According to r2SCAN, Sc3Pd2 [P4/mmm] has an energy of formation of -0.72 eV per atom.